DFT results

## a-Ta₂O₅ slab with 4.7 surface OH per nm², tricarbonyl(trimethylenemethane)ruthenium adsorbed on a full inhibitor layer of ethanol (bound by EtOH + OH* → C2H5O* + H2O; 4.7 per nm²), less one molecule per cell,, 1.27 nm² cell
transition-state theory on HSE06-D3(BJ)//r2SCAN+rVV10 results
remark: not checked against measurements; one patch of a glass that a learned potential made; the slab has a lower form; with estimated vibrations
Arrhenius activation energy of molecular desorption (250 °C): 0.60 eV
log10 of the rate constant of molecular desorption in s⁻¹ (150 °C): 10.4
log10 of the rate constant of molecular desorption in s⁻¹ (250 °C): 11.8
log10 of the rate constant of molecular desorption in s⁻¹ (350 °C): 12.7

## wz-GaN:Ca,Si with 8.33% Ca and 8.33% Si as percentages of all cation sites, (0001) film at +2% biaxial strain, one quasi-random Ga40Ca4Si4N48 cell, single domain
DFT-PBEsol results
remark: the same calculation in r2SCAN+rVV10 missed its lab check
piezoelectric constant d33,f of a clamped film (along its normal): 3.83 pm/V

## otherwise clean (101̄0)-oriented GaN surface, reaction Al(CH3)2* → AlCH3* + CH3* (decomposition of an adsorbed fragment; the group's CH3 moves to a surface Ga atom that is three or more bonds from its site, and its Al atom bonds to a surface N atom that is two bonds from its site) at two bonded surface atoms (Ga-H and N-Al(CH3)2), 1.32 nm² cell
r2SCAN+rVV10 results
length of the new C-Ga bond in the product: 1.97 Å
length of the new Al-N bond in the product: 1.88 Å

## amorphous oxide of Ga and Zn in the atomic ratio 2:1, O atom (neighbours Ga at 1.80 Å (which has 4 O), Ga at 1.94 Å (5 O), Ga at 1.97 Å (3 O); 2.9 Å from the defect) at an O vacancy holding one H (charge 0; as H on metal; the missing O was bonded to 2 Ga and 2 Zn; nearest metals Ga at 1.9 Å, Zn at 2.1 Å, Ga at 2.1 Å, Zn at 3.2 Å and Ga at 3.2 Å)
DFT-r2SCAN results
remark: not checked against measurements; a learned potential made the glass; this form is never the stable one in HSE06
isotropic ¹⁷O hyperfine coupling: -33.3 MHz
principal ¹⁷O hyperfine value (smallest in size): -23.4 MHz
principal ¹⁷O hyperfine value (middle in size): -23.5 MHz
principal ¹⁷O hyperfine value (largest in size): -53.1 MHz

## wurtzite-structure Al₀.₇₅Sc₀.₂₅N with 25% of its cation sites occupied by Ga, stress-free, one quasi-random Al24Sc12Ga12N48 cell
r2SCAN+rVV10 results
volume per cation site: 22.96 Å³
c/a ratio: 1.570
mean internal parameter u: 0.3873

## otherwise H-passivated Si(001) 2×1 strained −3.0% in plane, reaction Cl* + H* → HCl(g) (recombinative desorption) with one atom from each of two neighbouring top atoms that aren't dimerised (SiH-Cl and SiH-H), 2.22 nm² cell
RPBE//r2SCAN+rVV10 results
remark: r2SCAN+rVV10 missed its lab check on barriers; a lower path may exist
activation barrier: 1.90 eV
reverse barrier (from the adsorbed products): 1.53 eV

## a free-standing (110) film of 12 cation layers cut from rock salt (Fm-3m) ZnO, bare
one-shot HSE06 on r2SCAN+rVV10 orbitals and geometries results
remark: this method missed its lab check; the k-mesh can miss a band edge
ionisation energy (from the bulk band edge, mean of both faces): 6.67 eV

## gas-phase reaction CrO2I2 → CrO2I + I
PBE0-D3(BJ) results
Cr-I distance to the leaving ligand in the reactant: 2.460 Å
total Wiberg-Mayer bond order to the leaving ligand: 0.94
relaxed force constant of the bond that breaks: 188 N/m
Bader charge on the leaving ligand in the reactant: -0.26 e
electronic dissociation energy to unrelaxed fragments: 217 kJ/mol

## ordered Hf₀.₅Zr₀.₅O₂ in Pc, O-site F, an ordered alloy, in its lowest form at each charge
DD-r2SCAN results
remark: not checked against measurements
relaxation volume (charge 0): 3.1 Å³

## TiOsSi in Ima2, r2SCAN structure, axes c < a < b
DFT-r2SCAN results
mean Fermi velocity: 2.98 ×10⁵ m/s

## gas-phase reaction GeCl2(NCMe) → GeCl2 + MeCN, NCMe: acetonitrile
PBE0-D3(BJ) results
Ge-N distance to the leaving ligand in the reactant: 2.286 Å
total Wiberg-Mayer bond order to the leaving ligand: 0.36
relaxed force constant of the bond that breaks: 26 N/m
Bader charge on the leaving ligand in the reactant: 0.07 e
electronic dissociation energy to unrelaxed fragments: 54 kJ/mol

## PF₃(ads) on Si-terminated MoSi₂(112), tetragonal phase
detailed balance with unit sticking on r2SCAN+rVV10//rev-vdW-DF2 results
remark: the same calculation in rev-vdW-DF2 missed its lab check on binding energies
log10 of the desorption rate constant in s⁻¹ (200 °C): 11.4
log10 of the desorption rate constant in s⁻¹ (300 °C): 12.3
log10 of the desorption rate constant in s⁻¹ (400 °C): 12.9

## gas-phase reaction HfCl4(NHMe2) → HfCl4 + HNMe2
r2SCAN-D4//PBE0-D3(BJ) results
remark: not checked against measurements
bond dissociation enthalpy at 298 K: 101.2 kJ/mol

## α-Si₃N₄, N-site Se, on the 6c site with 3 Si neighbours at a mean 1.73 Å, with the pure elements as reservoirs
rev-vdW-DF2 with HSE06 band edges results
remark: not converged with the cell's size; not checked against measurements
formation energy with Fermi level in mid gap: 5.71 eV
most stable charge with Fermi level in mid gap: 1 e

## H-transfer step from adsorbed CCCCHO to the Mo(110) surface, CCCCHO* → CCCCO* + H*
r2SCAN+rVV10//rev-vdW-DF2 results
remark: the same calculation in rev-vdW-DF2 missed its lab check
activation barrier from the adsorbed reactant: 1.30 eV

## substitutional Zr on the Mo site next to Se vacancy in freestanding 2H-MoSe₂ monolayer
r2SCAN+rVV10 results
remark: such values missed their lab check
transition level above valence band (-1/-2): 1.39 eV
transition level below conduction band (-1/-2): 0.18 eV
transition level relative to the vacuum level (-1/-2): -4.19 eV

## amorphous SiO2 with 4.1 OH per nm², reaction O-H* + Ru(chd)(CO)3 → O-Ru(CO)3(chd·H)* (Ru(chd)(CO)3 = tricarbonyl(1,3-cyclohexadiene)ruthenium) at a full inhibitor layer of trimethoxy(propyl)silane (bound by Si(nPr)(OMe)3 + H* → SiC5H13O2* + CH4O; 2.8 per nm²), 1.45 nm² cell
rev-vdW-DF2//r2SCAN+rVV10 results
remark: not checked against measurements; from a constrained structure, not a true saddle; one patch of a glass that a learned potential made; the slab has a lower form
transition-state energy (relative to the separated reactants): 5.56 eV
activation barrier (from the adsorbed state): 6.09 eV
shift of the transition-state energy by the inhibitor (inhibited less uninhibited surface, each at its best site): 5.60 eV

## SiC in P6₃mc, Tl on Si's site at the single Shockley stacking fault (3,1) on (0001), 4H polytype, Zhdanov numbers counted towards the Si face, charge -1
PBEsol on rescaled r2SCAN geometries (VASP) results
remark: not checked against measurements; uncertain by about 0.005 eV from the potential step across the fault
segregation energy (on the site nearest the fault plane, negative if bound, from the bulk's hexagonal site, from the side of the polar fault on which the guest's energy is lower): 0.014 eV
segregation energy (on the lowest site near the fault, negative if bound, from the bulk's hexagonal site, from the side of the polar fault on which the guest's energy is lower): -0.069 eV

## rocksalt MgO, O-site P, charge +1, spin 1, about D3d symmetry, nucleus: Mg with 5 O at 1.93 to 2.15 Å and 1 P at 2.35 Å, 2.35 Å from the atom with the most spin, mean of 6 alike
PBEsol on HSE06 geometries results
quadrupole coupling eQVzz/h of ²⁵Mg: -7.61 MHz
net spin on the atom (in its Voronoi cell): 0.038 electrons

## β-ZrF₄(100) + 1 ZrF₄ unit, ligand transfer F* + Hhfac → hfac* + HF, which hands hfac to the added Zr atom (originally bonded to 6 F), 1.54 nm² cell
ωB97M-V//r2SCAN+rVV10 results
remark: not checked against measurements; includes a rearrangement after desorption
desorption energy of the gaseous product: -0.37 eV

## vacuum-separated ZrO₂ (100) slab containing 6 cation planes and constructed from the cubic structure (space group Fm-3m), bare, held to its symmetry
r2SCAN+rVV10 results
remark: not checked against measurements; keeps its phase only while its symmetry is held; the k-mesh can miss a band edge
electron affinity (from the bulk band edge, mean of both faces): 4.04 eV

## Rh adatom at a close-packed Ta(110) step
transition-state theory on RPBE with PBEsol's prefactor results
remark: the same calculation in r2SCAN+rVV10 missed its lab check on barriers
rate per path of hopping on the terrace (25 °C): 150 s⁻¹
rate per path of hopping on the terrace (100 °C): 16000 s⁻¹
rate per path of hopping on the terrace (250 °C): 3e+06 s⁻¹
rate per path of hopping on the terrace (400 °C): 5.7e+07 s⁻¹

## copper at the coincidence-lattice interface of aluminum (111) with the titanium-terminated (111) face of TiN, one solute atom per 0.90 nm², matched at 13:12 surface cells, rotated by 16.1°, TiN strained by -1.7% and -1.7%
DFT-PBEsol results
remark: not checked against measurements; an idealized interface, with no sites tried inside the TiN
segregation energy from a substitutional site in bulk Al (negative if bound) (most stable site): -0.16 eV

## gas-phase reaction InF3 + H2S → InF2(SH) + HF
ωB97M(2)//PBE0-D3(BJ) results
remark: not checked against measurements
reaction enthalpy at 298 K: -47.7 kJ/mol

## clean (110) facet of W, inhibitor layer of hexanethiol (bound by HexSH → C6H13S* + ½ H2), 1.48 nm² cell
rev-vdW-DF2//r2SCAN+rVV10 results
remark: r2SCAN+rVV10 missed its lab check on layers' densities and losses
reaction energy per added molecule (from 0 to 0.7 per nm²): -2.76 eV
reaction energy per added molecule (from 0.7 to 1.3 per nm²): -2.91 eV
reaction energy per added molecule (from 1.3 to 2 per nm²): -2.76 eV
reaction energy per added molecule (from 2 to 2.7 per nm²): -2.73 eV
reaction energy per added molecule (from 2.7 to 3.4 per nm²): -2.44 eV
reaction energy per added molecule (from 3.4 to 4 per nm²): -2.86 eV

## aqueous wet-etch step in which water breaks the Si-Br bond of the post-halogen-etch silicon model cluster SiH₂(SiH₃)-Br, 3 further explicit waters, in pure water, associative path
ωB97M-V/SMD//B3LYP-D4 results
remark: this method missed its lab check
electronic energy of the reactant complex relative to the separated reactants: -17.2 kJ/mol
electronic energy of the intermediate relative to the separated reactants (adduct): -41.9 kJ/mol
electronic energy of the second transition state relative to the separated reactants (Si-Br breaks and H transfer): -35.4 kJ/mol
electronic energy of the product complex relative to the separated reactants: -57.0 kJ/mol

## tetragonal perovskite BaTiO₃, Ti-site W
DFT-r2SCAN results
remark: the perfect host is probably unstable at 0 K
Bader charge of the W atom (defect charge +2): 3.10 e

## amorphous oxide of In and Zn in the atomic ratio 2:1, O atom (bonded to 1 In and 3 Zn; 3.28 Å from the defect) at an O vacancy (charge 0; the missing O was bonded to 3 In; nearest metals In at 1.4 Å, In at 2.1 Å, In at 2.4 Å, In at 3.3 Å and In at 3.3 Å)
HSE06 on r2SCAN geometries results
remark: such values missed their lab check; a learned potential made the glass
quadrupole coupling C_Q of ¹⁷O: 2.10 MHz

## gaseous Co(CO)2, name: dicarbonylcobalt
ωB97M-V//ωB97X-D3(BJ) results
remark: a ground state's spin is unsure; spin-contaminated
change in the anion's energy on relaxing from the neutral's geometry: -0.13 eV

## the aqueous oxidation of the Si-Si bond of Si(OH)2F-SiH3 (a cluster model of silicon) by HO2⁻, 3 further explicit waters, etchant at 1 mol/L, multistep oxidation
LC-ωPBE-D3(BJ)/SMD//B3LYP-D4 results
remark: this method missed its lab check
Gibbs energy of the reactant complex relative to the separated reactants (25 °C): -23.3 kJ/mol
Gibbs energy of the first transition state relative to the separated reactants (Si-O forms, 25 °C): 7.3 kJ/mol
Gibbs energy of the intermediate relative to the separated reactants (adduct, 25 °C): -22.8 kJ/mol
Gibbs energy of the second transition state relative to the separated reactants (Si-O forms, Si-Si breaks, O-O breaks and H transfer, 25 °C): 32.9 kJ/mol
Gibbs energy of the product complex relative to the separated reactants (25 °C): -554.8 kJ/mol

## Lu-substituted GaN in the layered hexagonal phase, kept flat, with Lu at 8.33% cation-site occupancy, clamped to the wurtzite phase's (0001) plane at -1% biaxial strain, one quasi-random Ga44Lu4N48 cell
r2SCAN+rVV10 results
volume per cation site: 22.97 Å³
c/a ratio: 1.636
mean in-plane stress (positive if tensile): -22.2 GPa

## bare (0001) surface of hexagonal La₂O₃, reaction La(OCH3)3* + 3 H* (on O) → La vacancy holding 3 H + La(OCH3)3(g) at a top La atom (originally bonded to 6 O), 1.20 nm² cell
HSE06-D3(BJ)//r2SCAN+rVV10 results
remark: not checked against measurements
desorption energy of the etch product: 5.03 eV